Computed values

| compound | theory | remark | result |
|---|---|---|---|
| dissociation of adsorbed Ru(PF2) into Ru* and PF2* on Ru(0001) | rev-vdW-DF2 | this method missed its lab check; the saddle has no imaginary mode on a rigid slab | reaction barrier measured from the adsorbed reactant 0.43 eV |
| elementary step AlCl3* + * → AlCl2* + Cl* on Mo(321) | rev-vdW-DF2 | this method missed its lab check; it probably has a faster way to split | reaction barrier measured from the adsorbed reactant 0.13 eV; saddle-point energy with respect to the gaseous reactant -3.39 eV |